Computed values

| crystal | space group | system | theory | remark | l = 1 component of the spin population in the atom's PAW sphere [electrons] |
|---|---|---|---|---|---|
| monoclinic HfO2 | P21/c | Ti on Hf's site next to interstitial O, charge +1, spin 1/2, about C1 symmetry, nucleus: O with 3 Hf at 2.04 to 2.13 Å and 1 O at 2.33 Å, 2.33 Å from the atom with the most spin | HSE06 | - | 0.074 |
| cubic yttrium oxide | Ia-3 | Si_Y-Si_Y, charge +1, spin 1/2, on the Y site with 6 O at a mean 2.28 Å and the Y site with 6 O at a mean 2.28 Å, about C1 symmetry, nucleus: O with 4 Y at 2.22 to 2.39 Å, 2.39 Å from the atom with the most spin | HSE06 | this charge is never the stable one | 0.014 |